First-principles data

## amorphous 2:3:1 indium-gallium-zinc oxide, O atom (bonded to 1 In, 2 Ga and 1 Zn; to 1 In, 1 Ga and 2 Zn without the defect; 2.77 Å from the defect) at interstitial H (charge -1; as a hydroxyl; nearest metals Zn at 2.3 Å, Zn at 2.4 Å, In at 2.6 Å, Ga at 2.6 Å and Ga at 2.7 Å)
DFT-r2SCAN results
remark: such values missed their lab check; a learned potential made the glass; metals trap two of the electrons, and in HSE06 such forms are almost never as stable as charge +1; includes a lasting rearrangement of the glass
quadrupole coupling C_Q of ¹⁷O: 2.23 MHz
field-gradient asymmetry η: 0.07

## amorphous indium-gallium oxide (1:2 In:Ga), O atom (bonded to 1 In and 2 Ga; 3.00 Å from the defect) at an O vacancy holding one H (charge +1; as H on metal; the missing O was bonded to 1 In and 2 Ga; nearest metals Ga at 1.9 Å, In at 2.2 Å, Ga at 2.3 Å, Ga at 3.1 Å and Ga at 3.7 Å)
LAK on r2SCAN geometries results
remark: such values missed their lab check; a learned potential made the glass
quadrupole coupling C_Q of ¹⁷O: 5.63 MHz